Simulation summary

Crystal	Case	Functional	Remark	ΔE‡ from the separately adsorbed reactants [eV]
*Rh(C2H5)(PF3)2 + *H → *Rh(PF3)2 + *C2H6 on Rh(111)	-	rev-vdW-DF2	this method missed its lab check	0.71
*Ru(CH2CHCHCH2) + *O → *Ru(CH2CHCHCH) + *OH on Ru(10-15)	-	optB88-vdW//rev-vdW-DF2	the same calculation in rev-vdW-DF2 missed its lab check	1.88
reaction of adsorbed cyclo[CCHCHCHCH] with adsorbed O to adsorbed cyclo[CCCHCHCH] and OH on Mo(110)	-	optB88-vdW//rev-vdW-DF2	the same calculation in rev-vdW-DF2 missed its lab check	1.26
O*-assisted conversion of Co(acac)2* to Co(CH3C(O)CHC(CH2)O)(acac)* + OH* on Co(0001)	acac: acetylacetonate	RPBE//rev-vdW-DF2	the barrier may be too low, as DFT didn't follow the whole path	0.94
reaction HI* + O* → OH* + I* on Al/Ir-terminated IrAl(110)	-	r2SCAN+rVV10//rev-vdW-DF2	the same calculation in rev-vdW-DF2 missed its lab check; the top lies below the separated reactants or products	-0.07
reaction Ta(N(CH3)2)* + H* → Ta* + HN(CH3)2* on Al-terminated Al3Ta(110)	-	rev-vdW-DF2	this method missed its lab check; the saddle is only one stage's, and another may be higher; DFT didn't follow the whole path	1.01
MoCl* + H* → Mo* + HCl* on the silicon-terminated (110) surface of Mo3Si	-	rev-vdW-DF2	this method missed its lab check	1.81
reaction HCl* + O* → OH* + Cl* on Si-terminated hexagonal MoSi2(10-11)	-	r2SCAN+rVV10//rev-vdW-DF2	the same calculation in rev-vdW-DF2 missed its lab check	0.32
Sc(CH3CH(CH2)CH3)Cl2* + H* → ScCl2* + CH3CH(CH3)CH3* on the Al/Sc-terminated Al3Sc(111) surface	-	rev-vdW-DF2	this method missed its lab check; the saddle is only one stage's, and another may be higher; DFT didn't follow the whole path	0.75
step SiI(ad) + H(ad) → HI(ad) + Si(ad) on the Ni termination of δ-Ni2Si(100) in the b < a < c cell setting	-	rev-vdW-DF2	this method missed its lab check; a bond is so stretched that an adsorbate may be little more than its pieces; a lower path, on which other bonds change too, may exist	1.25
reaction CoCl* + H* → Co* + HCl* on Co/Si-terminated CoSi(100)	-	optB88-vdW//rev-vdW-DF2	the same calculation in rev-vdW-DF2 missed its lab check; the saddle is mainly another motion than the bond's breaking	1.81
reaction Ti(CH3)Cl3* + H* → Ti(CH3)Cl2* + HCl* on Al-terminated γ-TiAl(110)	-	RPBE//rev-vdW-DF2	may include the slab's own magnetism	2.04